| Compound | Symmetry | Theory | Static dielectric constant |
|---|---|---|---|
| Ge$_2$ZrTiO$_8$ | C222 | PBEsol | 14.3 |
| calcite-type cadmium carbonate | - | PBEsol | 10.1 |